{"compound": "Cr4Mn3AgO12", "space_group": "Im-3", "method": "PBE+U", "formation energy [eV/atom]": -1.95}
{"compound": "LiNiGeO4", "space_group": "Cmcm", "method": "PBE+U", "formation energy [eV/atom]": -1.74}
{"compound": "Ti3SiO4", "space_group": "Imm2", "method": "r²SCAN", "remark": "doubtful: it includes the strain energy of another functional's geometry", "formation energy [eV/atom]": -2.23}
{"compound": "Ge3P4", "space_group": "P31c", "method": "LDA", "formation energy [eV/atom]": 0.15}